Calculated properties

The etch step (*Si)2(*SiH)SiH + HF(g) + NH3(g) → (*Si)2(*SiH)SiF + H2(g) + NH3(g) (HF replacing H, with NH3 as the proton's relay) on Si(100)-(2×1), with one H on each dimer atom (1.18 nm² cell) was studied in r2SCAN+rVV10 (remark: not checked against measurements), where its E_coads of both molecules before reaction (negative if bound) equals -0.94 eV, its reaction energy from the separated reactants to the separated products equals -1.02 eV, its reaction energy with products still adsorbed, relative to the separated reactants equals -1.40 eV and its E_des of both gaseous products equals 0.38 eV.
The etch step (*O)2SiF2 + HF(g) + H2O(g) → (*O)SiF3 + *OH + H2O(g) (HF breaking the Si-O back bond, with H2O as the proton's relay; once the site has reacted with 1 HF) on amorphous SiO2 with an OH coverage of 4.1 nm⁻² (at a site where one Si atom starts bonded to F at 1.57, F at 1.57, O at 1.61, O at 1.61 Å, 1.45 nm² cell) was studied in ωB97M-V//r2SCAN+rVV10 with a CCSD(T) cluster correction (remark: not checked against measurements; one patch of a glass that a learned potential made; one site of one small amorphous model; the surface is metastable, as it has a lower form), where its E_coads of both molecules before reaction (negative if bound) equals -1.21 eV, its reaction energy from the separated reactants to the separated products equals -0.55 eV, its reaction energy with products still adsorbed, relative to the separated reactants equals -1.27 eV and its product desorption energy equals 0.71 eV.